Simulation summary

Ge(100)-(2×1) with one OH and one H on each dimer, all OH on the same side of the dimer row, after replacing 0.8 OH per nm² by Cl, in-plane supercell area: 1.28 nm2
functional: RPBE//r2SCAN+rVV10
remark: r2SCAN+rVV10 missed its lab check on level shifts
shift of the vacuum level from the unmodified surface (against the potential deep in the slab): 0.29 eV

Si(111) terminated with 1 ML F (one per top Si atom) and carrying an extra 5.2 F/nm², in-plane supercell area: 1.15 nm2
functional: HSE06//r2SCAN+rVV10
remark: a rebuilt layer, which a real surface needn't reach; r2SCAN+rVV10 missed its lab check on level shifts
shift of the vacuum level from the unmodified surface (against the potential deep in the slab): -0.23 eV

AlN(0001) surface precovered with 3/4 ML NH2 and 1/4 ML NH3 atop Al, with 1.0 HCl per nm² then adsorbed, in-plane supercell area: 1.00 nm2
functional: HSE06//r2SCAN+rVV10
remark: a rebuilt layer, which a real surface needn't reach; the polar slab has an unscreened field
shift of the vacuum level from the unmodified surface (against the potential deep in the slab): 0.75 eV

initially bare tetragonal SrTiO3(001), SrO-ended, after replacing 0.8 O per nm² by S, 1.21 nm² cell
functional: RPBE//r2SCAN+rVV10
shift of the vacuum level from the unmodified surface (against the potential deep in the slab): 0.69 eV

hydroxylated monoclinic ZrO2(001), with 7.5 bridging OH per nm², after replacing 5.6 OH per nm² by F, in-plane supercell area: 1.07 nm2
functional: HSE06//r2SCAN+rVV10
shift of the vacuum level from the unmodified surface (against the potential deep in the slab): 0.88 eV

fluorinated anatase TiO2(001), with 4.7 terminal F per nm², after replacing 0.8 O per nm² by 2 F each, 1.28 nm² cell
functional: rev-vdW-DF2//r2SCAN+rVV10
remark: a rebuilt layer, which a real surface needn't reach
shift of the vacuum level from the unmodified surface (against the potential deep in the slab): 0.07 eV

chlorine-modified α-Al2O3(1-102) (6.6 O/nm² of the bare surface replaced, each by 2 Cl), in-plane supercell area: 1.22 nm2
functional: r2SCAN+rVV10
remark: a rebuilt layer, which a real surface needn't reach
shift of the vacuum level from the unmodified surface (against the potential deep in the slab): 2.34 eV

Br adsorbed on clean InP(110), coverage 1.4 nm⁻², in-plane supercell area: 1.47 nm2
functional: HSE06//r2SCAN+rVV10
remark: r2SCAN+rVV10 missed its lab check on level shifts
shift of the vacuum level from the unmodified surface (against the potential deep in the slab): 0.41 eV